{"formula": "orthorhombic ZnTe₅", "sg": "Pmna, No. 53", "xc": "optB88-vdW", "remark": "doubtful", "D(E) averaged from about 0.4 eV below to about 0.4 eV above E_F [states/eV per atom]": 0.526}